r²SCAN run on MgCoGe (P4/nmm, #129), nonmagnetic calculation finished: density ρ = 5.69 g/cm3, E_coh = 3.65 eV/atom, DOS at the Fermi level = 0.427 per eV per atom
GGA-PBE run on KCuMnS₃ (Cmcm, #63) finished: density ρ = 3.48 g/cm3, decomposition energy (negative if stable) = 38 meV atom⁻¹, E_coh = 3.57 eV/atom, DOS at the Fermi level = 0.25 per eV per atom